Simulation summary

Calculations on a (110) film of Ta3Ag2 (about 7 Å thick) with HSE12s yield an electron work function of 4.58 eV.
Calculations on Sr5Ca2(001) (space group C2/c, no. 15) (film thickness 10.6 Å) with PBEsol yield an electron work function of 2.58 eV.
With r2SCAN+SOC, we obtain for the (10-10) surface of Sc3Pt2Ga3 (space group P-62m) (12.2 Å film) an electron work function of 3.66 eV.
With r2SCAN+D3(BJ), we obtain for the (110) surface of Hf4TiN5 (space group I4/m) (19.9 Å film) an electron work function of 2.76 eV.
With r2SCAN, we obtain for AgCuSb(001) (space group I4/mmm, no. 139) (film thickness 12.6 Å) an electron work function of 4.32 eV.
Calculations on the (001) surface of Ti3MoC3 (space group Cmcm) (8.6 Å film) with r2SCAN+SOC yield an electron work function of 4.19 eV.
Calculations on ScZn2Ga2(100) (space group I4/mmm, no. 139) (film thickness 7.8 Å) with r2SCAN yield an electron work function of 4.33 eV.
With LDA, we obtain for As substituting for Se (next to 2 Ge and 1 Sn) in a sheet of SnGeSe2 (1 in 16) (remark: doubtful) an electron work function of 4.73 eV.